Simulation summary

Task: estimate the PET-OMat-S (machine-learned potential) result for CuPt-ordered Ga2PAs [R3m].
Answer: heat of formation -0.37 eV/atom

Task: estimate the LAK result for Ti3C2 [#160].
Answer: calculated band gap Eg 0.00 eV

Q: What does r2SCAN give for HfTaV4N6 [#156] (-2.4% (10-10) biaxial strain)?
A: The c-axis length is 14.28 Å, the calculated density is 9.489 g cm⁻³, the ⟨dNN⟩ is 2.063 Å, the minimum first-shell distance around V is 1.969 Å, the distance from vanadium to the furthest atom in its first coordination sphere is 2.377 Å and the (10-10) out-of-plane strain is 4.690 %.

Q: What does PBE give for Ge2SnN4 [Cc] (remark: doubtful)?
A: The harmonic average of the effective mass of holes over crystal directions is 1.516 mₑ.

Task: estimate the PBEsol result for SnGe4Se3Te2 [#160].
Answer: heat of formation -0.21 eV/atom

Task: estimate the PBE+U result for CsRb2MnF6 [#2].
Answer: largest local magnetic moment (spin contribution) 3.830 Bohr magnetons

Task: estimate the LDA result for Zr2TiGeO8 [#8] (under biaxial strain of +3% in the (100) plane, other dimensions fixed) (remark: doubtful).
Answer: electron band mass 1.44 mₑ

Q: What does PBEsol+U give for CdZnO2 [#160] (under biaxial strain of +1% in the (0001) plane, other dimensions fixed) (remark: doubtful: so small a gap may close between the k-points)?
A: The calculated band gap Eg is 0.08 eV.

Task: estimate the vdW-DF2 result for HfO2 (hafnium(IV) oxide) [#12] (+0.8% (100) biaxial strain).
Answer: total energy per atom referenced to zero strain 1.485 meV atom⁻¹ and average in-plane stress (tensile positive) 1.930 GPa

Q: What does PBEsol give for Hf3ZrO8 [P-4m2] (+0.8% biaxial strain in the (100) plane) (remark: doubtful)?
A: The harmonic average of the effective mass of holes over crystal directions is 1.156 mₑ.

Q: What does PBE give for KScSn2O6 [#38]?
A: The electron band mass is 0.22 mₑ.

Q: What does PBE0 give for Si3P4 [P63/m] (at 2 GPa)?
A: The calculated band gap Eg is 1.30 eV.

Task: estimate the vdW-DF2 result for PbZn4Se5 [I4/mmm].
Answer: calculated band gap Eg 0.00 eV

Task: estimate the PW91 result for a sheet of TiSnSe4 (remark: doubtful).
Answer: density of states within about 0.2 eV of the Fermi energy 0.212 states/eV per atom

Q: What does r2SCAN+rVV10 give for Nb3V3Ru2 [R3m]?
A: The density of states within about 0.2 eV of the Fermi energy is 0.631 states/eV per atom.

Task: estimate the HSE06 result for LaLu3O6 [#156].
Answer: calculated band gap Eg 5.50 eV